DFT results

BaSr2Zn intermetallic in #99, (110) surface plane, slab thickness = 11.4 Å by vdW-DF-cx (remark: doubtful: it includes the strain energy of another functional's geometry) -> surface energy 0.70 J/m2